DFT results

[AgCl2]− in water (linear singlet complex) was studied in B3LYP-D4/C-PCM with 12 explicit outer waters, where its mean Ag–Cl bond distance equals 2.401 Å, its count of donated hydrogen bonds to outer-sphere water equals 0.00 and its number of H-bonds accepted from outer-shell waters equals 5.